Calculated properties

Formula & Space group & System & Theory & Largest lasting moment of a d shell in the paramagnet [μB] & Largest instantaneous moment of a d shell [μB] & Mass enhancement of the quasiparticles \\
\hline
B2 TiRu & Pm-3m & +6.75% shear strain between [110] and [001] & PBEsol+DMFT & 0.042 & 1.556 & 1.119 \\